{"formula": "YScAsTe", "sg": "Cm, No. 8", "xc": "r2SCAN+D3(BJ)-ATM+SOC", "remark": "doubtful: it includes the strain energy of another functional's geometry", "energy relative to the composition-weighted average of Sc2AsTe and Y2AsTe in their R-3m forms [meV/atom]": 16.89}
{"formula": "Y5ScAs3Te3", "sg": "Cm, No. 8", "xc": "r2SCAN+D3(BJ)-ATM+SOC", "remark": "doubtful: it includes the strain energy of another functional's geometry", "energy relative to the composition-weighted average of Sc2AsTe and Y2AsTe in their R-3m forms [meV/atom]": 8.772}